{"formula": "a free-standing (100) film of 8 cation layers cut from tetragonal (P42/nmc) ZrO2", "case": "indexed on a 3.6 × 3.6 × 5.2 Å cell, 2×1 cell, bare", "xc": "r2SCAN+rVV10", "remark": "not checked against measurements; the film left that phase as it relaxed, and what it became depends on the search", "excess stress per face along the cell's 10.41 Å edge (positive if tensile) [N/m]": -6.45, "excess stress per face perpendicular to the cell's 10.41 Å edge (positive if tensile) [N/m]": 8.86, "magnitude of the shear excess stress per face along the cell's 10.41 Å edge [N/m]": 0.04}
{"formula": "amorphous InGaZnO4 (cooled at 270 K/ps)", "case": "O atom (neighbours Ga at 1.87 Å (which has 4 O), Zn at 2.04 Å (3 O), Zn at 2.06 Å (4 O), In at 2.18 Å (6 O); 2.69 Å from the defect) at interstitial H (charge -1; as H on metal; nearest metals Zn at 1.6 Å, Zn at 2.0 Å, In at 2.7 Å, Ga at 2.8 Å and Zn at 3.1 Å)", "xc": "DFT (r2SCAN)", "remark": "such values missed their lab check; a learned potential made the glass; usually not the lowest form at this charge; includes a lasting rearrangement of the glass", "quadrupole coupling C_Q of ¹⁷O [MHz]": 3.45, "field-gradient asymmetry η": 0.50}
{"formula": "pristine Ta(110)", "case": "ordered monolayer of the carboxylic acid C13H26O2 (R-COOH → RCOO* + ½ H2, R = dodecyl)", "xc": "optB88-vdW on rev-vdW-DF2 geometries", "remark": "this kind of calculation missed its lab check; at one density or more, a carboxylate has bent over, and binds through its carbon too", "packing density with the lowest energy per molecule (out of 3.72, 4.35 and 5.21) [molecules/nm²]": 3.72}
{"formula": "yttrium-doped wurtzite GaN (8.33% of cation sites)", "case": "(0001)-oriented film at -1% epitaxial strain, biaxial, one Ga₄₄Y₄N₄₈ special quasirandom structure, uniform switching through the hexagonal layered (h-BN-type) phase", "xc": "DFT (r2SCAN)", "remark": "the same calculation in r2SCAN+rVV10 missed its lab check; real films switch at far lower fields", "intrinsic coercive field from the path's steepest slope (forward) [MV/cm]": 43.3, "intrinsic coercive field from the path's steepest slope (backward) [MV/cm]": 43.5}
{"formula": "bare (100) face of TiN", "case": "pivalic acid adsorbed, 1.16 nm² periodic slab model", "xc": "r2SCAN+rVV10", "change in the cell's dipole moment on adsorption (positive if its positive end points outward) [e Å]": 0.21, "change in work function on adsorption [eV]": -0.34, "zero-point correction to the adsorption energy [eV]": -0.04, "harmonic entropy of adsorption (250 °C, 1 bar) [J/(mol K)]": -186}
{"formula": "amorphous Ta₂O₅ with 4.7×10¹⁴ OH/cm²", "case": "reaction O-[C4H12NSi]* + Ru(EtCp)2 → O-Ru(EtCp)* + [C4H12NSi]EtCp (Ru(EtCp)2 = bis(ethylcyclopentadienyl)ruthenium) at a full inhibitor layer of bis(dimethylamino)dimethylsilane (bound by SiMe2(NMe2)2 + H* → SiC4H12N* + C2H7N; 3.1 per nm²), less one molecule per cell,, in-plane cell area 1.27 nm², pressure of the gas 10 Pa", "xc": "transition-state theory on r2SCAN+rVV10", "remark": "not checked against measurements; from a constrained structure, not a true saddle; one patch of a glass that a learned potential made; the final products' energy is unknown; the slab has a lower form; with estimated vibrations", "log10 of the net rate per site in s⁻¹, ignoring competing reactions (150 °C)": -53.3, "log10 of the net rate per site in s⁻¹, ignoring competing reactions (250 °C)": -43.6, "log10 of the net rate per site in s⁻¹, ignoring competing reactions (350 °C)": -37.0}
{"formula": "the second intermediate in the aqueous cleavage of the Si-O bond of Si(OSiH3)(OH)2-OSiH3 (a cluster model of SiO2) by HF with H3O⁺", "case": "3 further explicit waters, etchant at 1 mol/L, its parts already together, associative path; at this point: adduct", "xc": "ωB97M-V/SMD//B3LYP-D4", "Si-O Wiberg bond order (bond to the leaving group)": 0.67, "intrinsic atomic orbital charge on the central Si [e]": 1.92, "intrinsic atomic orbital charge on the leaving O [e]": -1.01, "Si-F Wiberg bond order (new bond)": 0.49}
{"formula": "adsorbed Cu cluster of size n = 5 on Cu(111)", "case": "lowest-energy non-flat-lying structure", "xc": "r2SCAN+rVV10", "shortest Cu-Cu distance within the cluster [Å]": 2.39, "shortest distance to a surface Cu atom [Å]": 2.38, "net Bader charge on the cluster [e]": 0.07, "net Hirshfeld spin moment on the cluster [μB]": 0.0, "adhesion energy against the free cluster frozen in this shape (positive if bound) [eV]": 8.46}
{"formula": "gaseous V(OiPr)3", "case": "name: triisopropoxovanadium", "xc": "ωB97X-D3(BJ)", "shortest V-O distance (center to ligand) [Å]": 1.761, "longest V-O distance (center to ligand) [Å]": 1.795, "smallest O-V-O angle [degrees]": 113, "largest O-V-O angle [degrees]": 125}
{"formula": "Nb₇P₄", "sg": "C2/m, No. 12", "xc": "optB88-vdW//rev-vdW-DF2", "remark": "not checked against measurements", "harmonic free energy of formation at 200 °C (from solid Nb and black phosphorus) [eV/atom]": -0.821, "harmonic free energy of formation at 300 °C (from solid Nb and black phosphorus) [eV/atom]": -0.815, "harmonic free energy of formation at 400 °C (from solid Nb and black phosphorus) [eV/atom]": -0.809}
{"formula": "diamond cubic silicon", "case": "In at a substitutional site adjacent to C in an interstitial position (In_Si–Cᵢ), charge 0, spin 1/2, about Cs symmetry, nucleus: Si with 1 C at 1.81 Å and 3 Si at 2.33 to 2.39 Å, 1.81 Å from the atom with the most spin", "xc": "PBEsol on HSE06 geometries", "remark": "sensitive to the k-mesh; rough, as it's sensitive to the k-mesh; the isotropic part lacks core polarization", "isotropic ²⁹Si hyperfine coupling a [MHz]": 7.83, "axial ²⁹Si hyperfine coupling b (A∥ = a + 2b) [MHz]": 0.99}
{"formula": "gas-phase oxidative-addition pathway from Ru(CO)₄ + SiH₂Cl₂ to Ru(SiH₂Cl)Cl(CO)₄", "xc": "ωB97M-V//ωB97X-D3(BJ)", "remark": "this method missed its lab check on activation energies", "activation enthalpy at 298 K (from separated reactants, singlet path) [kJ/mol]": -10.9}
{"formula": "reaction Al(C2H5)3* + TiCpCl3* → Al(C2H5)3Cl* + TiCpCl2* on Al-terminated γ-TiAl(110)", "xc": "RPBE//rev-vdW-DF2", "remark": "this method puts whole depositions too far uphill; may include the slab's own magnetism", "reaction energy (each species adsorbed separately) [eV]": -0.70}
{"formula": "zinc-blende GeSi", "sg": "F4̄3m, No. 216", "case": "Re incorporated on the Si sublattice (Re_Si), ordered host, 1×10²⁰ defects per cm³ in charge state -1, excluding free-carrier scattering", "xc": "PBEsol (partly with r2SCAN force constants) + T-matrix and Boltzmann transport", "remark": "the same calculation in r2SCAN missed its lab check on dopants that give free carriers; the real, disordered material conducts heat much less well", "mean phonon-defect scattering rate (0.5 THz) [ns⁻¹]": 0.076, "mean phonon-defect scattering rate (1 THz) [ns⁻¹]": 2.0, "mean phonon-defect scattering rate (1.5 THz) [ns⁻¹]": 44, "mean phonon-defect scattering rate (2 THz) [ns⁻¹]": 160, "mean phonon-defect scattering rate (3 THz) [ns⁻¹]": 77, "mean phonon-defect scattering rate (4 THz) [ns⁻¹]": 68}
{"formula": "bare W(110) surface", "case": "reaction [C2H3O2]* + Ru(tmm)(CO)3 → [C2H3O2]Ru(tmm)(CO)2* + CO (Ru(tmm)(CO)3 = tricarbonyl(trimethylenemethane)ruthenium) at a full inhibitor layer of acetic acid (bound by AcOH → C2H3O2* + ½ H2; 7.4 per nm²), 1.48 nm² periodic slab model", "xc": "r2SCAN+rVV10", "remark": "an unconfirmed saddle", "reacting Ru-O distance at the transition state [Å]": 3.05, "reacting Ru-C distance at the transition state [Å]": 2.87}
{"formula": "free-standing (101) slab of nonpolar orthorhombic (Pbcn) HfO₂ with 8 cation layers", "case": "orientation given for a 4.9 × 5.7 × 5.2 Å bulk cell, each surface carrying 3 adsorbed H₂O per 41 Å²", "xc": "LDA on r2SCAN+rVV10 geometries", "remark": "not checked against measurements; sensitive to the arrangement of H", "magnitude of the difference between its faces' vacuum levels [eV]": 0.00}
{"formula": "amorphous In-Ga-Zn-O (In:Ga:Zn = 3:1:1)", "case": "O atom (neighbours Zn at 1.96 Å (which has 4 O), Zn at 2.06 Å (4 O), In at 2.10 Å (6 O), In at 2.21 Å (7 O); H at 2.28 Å; 2.28 Å from the defect) at interstitial H (charge 0; as H on metal; nearest metals Zn at 1.7 Å, Zn at 2.0 Å, In at 2.9 Å, In at 3.0 Å and In at 3.2 Å)", "xc": "LAK on r2SCAN geometries", "remark": "a learned potential made the glass; the structure isn't a minimum in HSE06; this form is never the stable one in HSE06", "net s spin on the atom (in its PAW sphere) [electrons]": 0.004, "net p spin on the atom (in its PAW sphere) [electrons]": 0.076}
{"formula": "Ge(111) with one H bonded to every outermost Ge atom", "case": "removal of one surface atom as GeH(g), in-plane supercell area: 1.25 nm2", "xc": "r2SCAN+rVV10", "remark": "not checked against measurements; an upper bound", "removal energy (at the easiest site found, with any ligands taken from the surface) [eV]": 5.63}
{"formula": "the gas-phase ion-pair formation e⁻ + TaCl3(OiPr) → TaCl3⁻ + OiPr⁺ (rearranged) + e⁻", "xc": "ωB97M-V//ωB97X-D3(BJ)", "remark": "not checked against measurements; a ground state's spin is unsure", "thermochemical threshold energy at 0 K [eV]": 8.84}
{"formula": "methylated amorphous SiO₂ with 2.8 × 10¹⁴ Si-CH₃/cm² and 1.4 × 10¹⁴ OH/cm² (SiOCH model)", "case": "reaction O-H* + APTES → O-Si(OEt)2(C3H8N)* + EtOH (APTES = (3-aminopropyl)triethoxysilane), in-plane cell area 1.45 nm², pressure of the gas 10 Pa", "xc": "transition-state theory on optB88-vdW//r2SCAN+rVV10", "remark": "not checked against measurements; one patch of a glass that a learned potential made; the slab may have a lower form", "log10 of the rate constant of desorption of the gaseous product in s⁻¹ (250 °C)": 12.5}
{"formula": "Ru(0001), with a quarter layer of O in hcp hollows (2×2)", "case": "N atom (bonded to N and C, and to Ru of the surface) of intact adsorbed benzotriazole, coverage 0.99 per nm²", "xc": "PBEsol ΔSCF on r2SCAN+rVV10 geometries", "remark": "not checked against measurements", "core-level N 1s binding-energy shift (relative to N bonded to N and C in gaseous benzotriazole, after adding the adsorbate-free surface's work function) [eV]": -0.70}
{"formula": "TiO₂ (anatase, 8 f.u.) with Ga on 1 of the Ti sites and 1 H in interstitial positions", "case": "lowest-energy configuration found, zero stress, space group P1, axes of the ideal anatase cell with a ≤ b", "xc": "DFT-LDA", "remark": "the same calculation in PBEsol on the r2SCAN+rVV10 structure missed its lab check", "optical permittivity along a": 6.57, "optical permittivity along b": 6.30, "optical permittivity along c": 5.77}
{"formula": "CH₃I* dissociation to CH₃* + I* over the hexagonal MoSi₂(101̄1) surface with Si termination", "xc": "harmonic transition-state theory on optB88-vdW//rev-vdW-DF2", "remark": "the same calculation in rev-vdW-DF2 missed its lab check on barriers; the surface itself rearranges", "log10 of the backward rate constant in s⁻¹ (300 °C, per site at unit coverages)": -7.2}
{"formula": "solid Mo(C11H19N2)3(NMe2) (C11H19N2 has SMILES CC(C)(C)c1cc(C(C)(C)C)[n-]n1)", "case": "ordered model of a disordered molecular solid, P1̄ symmetry, primitive-cell Z = 2", "xc": "rev-vdW-DF2", "mean Mo-N bond length [Å]": 2.160, "shortest intermolecular C-H contact [Å]": 2.65, "shortest intermolecular H-H contact [Å]": 2.15, "shortest intermolecular C-C contact [Å]": 3.31}
{"formula": "dissociative ionization of gas-phase CFBr₃ by electron impact to give CBr₃⁺ + F + 2e⁻", "xc": "PBE0-D3(BJ)//ωB97X-D3(BJ)", "thermochemical threshold energy at 0 K [eV]": 12.10}
{"formula": "amorphous phosphosilicate with a 1:8 phosphorus-to-silicon atom ratio (represented by Si₃₂P₄O₇₄)", "case": "one H2O molecule, min.-energy site, 1 cell, d(center–nearest atom) = 1.96 Å in pristine glass, min. contact d(H···O) = 1.63 Å", "xc": "r2SCAN on r2SCAN+rVV10 geometries", "remark": "not checked against measurements; the glass is a bond-switching model", "solution energy (from the free gas, negative if bound) [eV]": -0.43}
{"formula": "bare Mo(110)", "case": "C atom (in C11H13Hf; bonded to H, 2 C and Hf; one of 9 alike) of reacted HfCp2Me2 (split into C11H13Hf (on Mo) and CH3 (on Mo)), coverage 0.89 per nm²", "xc": "RPBE ΔSCF on r2SCAN+rVV10 geometries", "remark": "its lab check passed, but had no case like this; other products may be lower", "core-level C 1s binding energy (from the Fermi level, calibrated to one measured line) [eV]": 284.72}
{"formula": "Co at the Σ5 (310)[001] symmetric tilt grain boundary in fcc Rh", "case": "substituting for Rh, 4.38 solute atoms per nm²", "xc": "r2SCAN + Landauer transport", "remark": "this method missed its lab check on pure metals' clean boundaries; the solute changed the boundary's structure; the functionals differ widely on the added resistance; what a magnetic solute adds depends strongly on the functional; may not be converged", "specific resistance added to the clean boundary's [fΩ m²]": 0.028, "specific resistance [fΩ m²]": 0.552, "mean electron reflection probability [%]": 56.7, "Landauer conductance per area [×10¹⁵ S/m²]": 1.026}
{"formula": "bare (110) face of NiAl", "case": "reaction aniline → C6H6N* + H* (by C-H scission), 0.92 nm² periodic slab model", "xc": "r2SCAN+rVV10", "remark": "not checked against measurements", "reaction energy (from the separated reactants to the adsorbed products) [eV]": -0.73}
{"formula": "bare Co(0001)", "case": "reaction MoCl5 → MoCl4* + Cl* at a full inhibitor layer of (dimethylamino)trimethylsilane (bound by SiMe3(NMe2) → SiC5H14N* + ½ H2; 2.0 per nm²), less one molecule per cell,, 1.47 nm² cell", "xc": "r2SCAN+rVV10", "Bader charge of the reacting Co atom at the transition state [e]": 0.13, "Bader charge of the reacting Mo atom at the transition state [e]": 1.35, "Bader charge of the reacting Cl atom at the transition state [e]": -0.60}
{"formula": "AlH₂(CH₂CHCH₂)(ads) → AlH₂(ads) + CH₂CHCH₂(ads) on mixed-terminated (Al/Rh) RhAl(110)", "xc": "optB88-vdW//rev-vdW-DF2", "remark": "the same calculation in rev-vdW-DF2 missed its lab check", "activation barrier from the adsorbed reactant [eV]": 0.39, "energy of the transition state relative to the gas-phase reactant [eV]": -2.69}
{"formula": "titanium disilicide (TiSi₂)", "sg": "Fddd, No. 70", "case": "Ti-rich by 0.2 at.%, a < b < c", "xc": "RPBE + transition-state theory with r2SCAN vibrations", "remark": "the same calculation in r2SCAN missed its lab check on diffusion in compounds; leaves out a mechanism that could be faster; a lower path may exist", "Arrhenius activation energy at 300 °C of the net-transport (not tracer) diffusivity of Si (along a) [eV]": 1.99, "log10 of the net-transport (not tracer) diffusivity of Si in cm²/s at 100 °C (along a)": -28.7, "log10 of the net-transport (not tracer) diffusivity of Si in cm²/s at 300 °C (along a)": -19.3, "log10 of the net-transport (not tracer) diffusivity of Si in cm²/s at 400 °C (along a)": -16.7}